Calculations on a slab model of the orthorhombic Pca21 ZrO₂ (101) surface (free-standing, 5 cation layers) (polar axis along c, clean surfaces) with PBEsol on r2SCAN+rVV10 geometries (remark: not checked against measurements) yield an energy of the crystal that it was cut from relative to the bulk monoclinic (P21/c) phase of 52.3 meV per cation.

Calculations on a freestanding polar orthorhombic (Pmn2_1) HfO₂ (101) slab with 6 cation layers (indexed on a 3.4 × 5.1 × 3.8 Å cell, 2 H₂O adsorbed on each face per 26 Å² cell, faces labelled by the as-cut polarization) with HSE06 on r2SCAN+rVV10 geometries (remark: not checked against measurements) yield an energy of the crystal that it was cut from relative to the bulk monoclinic (P21/c) phase of 135.6 meV per cation.

Calculations on an unsupported (110) nanosheet comprising 4 cationic layers of orthorhombic Pbcn-Hf₀.₅Zr₀.₅O₂ (5.0 x 5.7 x 5.2 Å reference cell for hkl, interleaved Hf and Zr planes, top and bottom surfaces each with 3 H₂O adsorbed per 39 Å² cell) with LDA on r2SCAN+rVV10 geometries (remark: not checked against measurements) yield an energy of the crystal that it was cut from relative to the bulk monoclinic (P21/c) phase of 194.3 meV per cation.